We ran r2SCAN meta-GGA on La4Se3SO4 in Cm (remark: doubtful: it includes the strain energy of another functional's geometry) and found that its excess enthalpy over a mechanical mixture of Cmce LaSO and Cmce LaSeO is 3.627 meV atom⁻¹.